DFT results

| compound | case | method | remark | result |
|---|---|---|---|---|
| reaction of Al(N(CH3)2)2* with CuCl* to form Al(N(CH3)2)2Cl* and Cu* on aluminum-terminated θ-CuAl2(001) | - | rev-vdW-DF2 | this method puts whole depositions too far uphill; the surface itself rearranges | ΔEr (each adsorbed species calculated separately) -0.47 eV |
| the reaction cyclo[C(CH2)CHCHCHCH]* + O* → cyclo[C(CH)CHCHCHCH]* + OH* on Rh(111) | - | r2SCAN+rVV10//rev-vdW-DF2 | not checked against measurements; the slab's lower magnetic state isn't used | ΔEr (each adsorbed species calculated separately) 0.73 eV |
| the reaction Al(CH3CH(CH2)CH3)2Cl* → Al(CH3CH(CH2)CH3)Cl* + CH3CH(CH2)CH3* on Al-terminated γ-TiAl(110) | - | rev-vdW-DF2 | this method puts whole depositions too far uphill | ΔEr (each adsorbed species calculated separately) -0.09 eV |
| reaction Ru(CH3)Cp(CO)2* + O* → Ru(CH3)Cp(CO)* + CO2* on Ru(0001) | - | rev-vdW-DF2 | this method puts whole depositions too far uphill | ΔEr (each adsorbed species calculated separately) 0.87 eV |
| amorphous Al2O3 film surface with an areal OH density of 7.2/nm² | reaction [C6H4N3]* + Mo(CO)6 → [C6H4N3]Mo(CO)5* + CO at a full inhibitor layer of benzotriazole (bound by benzotriazole + OH* → C6H4N3* + H2O; 3.6 per nm²), less one molecule per cell,, supercell area of 1.11 nm² | optB88-vdW//r2SCAN+rVV10 | not checked against measurements; one patch of a glass that a learned potential made; the slab has a lower form | energy change of reaction from isolated reactants to adsorbed products -0.40 eV; ΔEr for non-interacting reactants going to non-interacting products -0.16 eV |
| amorphous HfO2 film surface with an areal OH density of 6.7/nm² | reaction Hf(NMe2)4 → HfC8H24N4(H)* (in which the surface's O-H bond parts, with what it took from the surface in brackets; Hf(NMe2)4 = tetrakis(dimethylamido)hafnium) at a full inhibitor layer of methanethiol (bound by MeSH + OH* → CH3S* + H2O; 3.3 per nm²), less one molecule per cell,, supercell area of 1.19 nm² | r2SCAN+rVV10 | not checked against measurements; one patch of a glass that a learned potential made | energy change of reaction from isolated reactants to adsorbed products -1.89 eV |
| the reaction C2H4* → 2 CH2* on Sc/Si-terminated ScSi(010) (axes c < a < b) | - | rev-vdW-DF2 | not checked against measurements; the program warned about an electronic state | ΔEr (each adsorbed species calculated separately) 0.83 eV |
| Si0.5Ge0.5(100)-(2×1), with one Cl on each dimer atom | reaction Cl* + Si2H6 → SiH3* + SiH3Cl, 1.22 nm² cell | r2SCAN+rVV10 | not checked against measurements; one random arrangement of the alloy | energy change of reaction from isolated reactants to adsorbed products -0.68 eV; ΔEr for non-interacting reactants going to non-interacting products -0.67 eV; product desorption energy 0.01 eV |
| scission of chemisorbed HCO into adsorbed CO and adsorbed H on CsCl-type RuSi(110) with Ru/Si termination | - | RPBE//rev-vdW-DF2 | not checked against measurements | ΔEr (each adsorbed species calculated separately) -1.08 eV |
| H-transfer step from adsorbed CH3N(CH)CH3 to the Ir(111) surface, CH3N(CH)CH3* → CH3N(CH)CH2* + H* | - | optB88-vdW//rev-vdW-DF2 | not checked against measurements | ΔEr (each adsorbed species calculated separately) -0.07 eV |
| the reaction TiCpCl3* → Ti(cyclo[CCHCHCHCH])Cl3* + H* on Si-terminated TiSi(210) (axes b < c < a) | - | rev-vdW-DF2 | this method puts whole depositions too far uphill; a bond is so stretched that an adsorbate may be little more than its pieces | ΔEr (each adsorbed species calculated separately) -0.32 eV |
| reaction MoH(EtCp)* → Mo(EtCp)* + H* on Mo(110) | - | rev-vdW-DF2 | this method puts whole depositions too far uphill | ΔEr (each adsorbed species calculated separately) 0.06 eV |
| clean tungsten (110) surface | reaction Hf(NMe2)4 → C8H23HfN4* + H* (by C-H scission; Hf(NMe2)4 = tetrakis(dimethylamido)hafnium) at a full inhibitor layer of (diethylamino)trimethylsilane (bound by SiMe3(NEt2) → SiC7H18N* + ½ H2; 2.0 per nm²), supercell area of 1.48 nm² | rev-vdW-DF2//r2SCAN+rVV10 | not checked against measurements; the inhibitors move aside, over an unknown barrier | energy change of reaction from isolated reactants to adsorbed products 0.16 eV |
| dissociation of adsorbed SiF2N(CH3)2 into adsorbed N(CH3)2 and SiF2 on the Si-terminated NbSi2(10-12) surface | - | RPBE//rev-vdW-DF2 | not checked against measurements | ΔEr (each adsorbed species calculated separately) 0.38 eV |
| surface reaction CHCHCHO* + O* ⟶ CHCHCO* + OH* on the Cu(111) slab | - | RPBE//rev-vdW-DF2 | not checked against measurements | ΔEr (each adsorbed species calculated separately) -0.05 eV |
| the reaction acac* → CH3CCHC(CH3)O* + O* on Si-terminated CoSi2(111) | acac: acetylacetonate | optB88-vdW//rev-vdW-DF2 | not checked against measurements | ΔEr (each adsorbed species calculated separately) -0.12 eV |
| methylated amorphous SiO2 (a model of SiOCH), with 2.8 Si-CH3 and 1.4 OH per nm² | reaction O-H* + SiH2(NEt2)2 → O-SiH2(NEt2)* + HNEt2 (SiH2(NEt2)2 = bis(diethylamino)silane), 1.45 nm² cell | ωB97M-V//r2SCAN+rVV10 | not checked against measurements; one patch of a glass that a learned potential made; the slab may have a lower form | energy change of reaction from isolated reactants to adsorbed products -1.35 eV; ΔEr for non-interacting reactants going to non-interacting products -1.00 eV; product desorption energy 0.35 eV |
| the reaction Ti(N(CH3)2)3(Cp)* → Ti(N(CH3)2)2(Cp)* + N(CH3)2* on Al-terminated Al3Ti(110) | - | r2SCAN+rVV10//rev-vdW-DF2 | this method puts whole depositions too far uphill; may include the slab's own magnetism | ΔEr (each adsorbed species calculated separately) -1.67 eV |
| β-Si3N4(0001) with 6.0 NH2 and 6.0 NH per nm² | reaction N-SiH2I* + H → N-SiHI* + H2 (hydrogen abstraction by a radical; following N-H* + SiH2I2 → N-SiH2I* + HI; the grafted Si is bonded to one NH of the surface), 1.50 nm² cell | HSE06-D3(BJ)//r2SCAN+rVV10 with a ωB97M-V cluster correction | not checked against measurements | final-state energy with the by-product desorbed, referenced to the isolated reactants -0.61 eV; reaction energy ΔE from non-interacting reactants to adsorbed products, desorption not included -0.69 eV; desorption energy E_des of the gaseous product 0.07 eV |
| reaction Ti(CH3CH(CH3)O)4* → Ti(CH3CH(CH3)O)3* + CH3CH(CH3)O* on N/Ti-terminated TiN(100) | - | RPBE//rev-vdW-DF2 | this method puts whole depositions too far uphill | ΔEr (each adsorbed species calculated separately) 0.16 eV |
| reaction Ni(Cp)* → Ni* + (Cp)* on Ni(111) | - | optB88-vdW//rev-vdW-DF2 | this method puts whole depositions too far uphill | ΔEr (each adsorbed species calculated separately) 0.22 eV |
| CH3CH(CH2)CH3 group transfer from adsorbed Al(CH3CH(CH2)CH3)Cl2 to the Al-terminated Al3Ta(110) surface leaving adsorbed AlCl2 | - | RPBE//rev-vdW-DF2 | this method puts whole depositions too far uphill | ΔEr (each adsorbed species calculated separately) 0.42 eV |
| SiH2N(CH3)2* dissociation into N(CH3)2* + SiH2* on the silicon-terminated (210) surface of HfSi (b < c < a setting) | - | RPBE//rev-vdW-DF2 | not checked against measurements | ΔEr (each adsorbed species calculated separately) 0.21 eV |
| hydrogen-passivated silicon (001) surface with 2×1 periodicity | reaction H* + H* → H2(g) (recombinative desorption) at the two atoms of one dimer (Si-H and C-H), surface supercell of 2.36 nm² | rev-vdW-DF2//r2SCAN+rVV10 | not checked against measurements | reaction energy to the separated products 2.08 eV; reaction energy to the adsorbed products, before desorption 2.04 eV; E_des of the gaseous product 0.04 eV |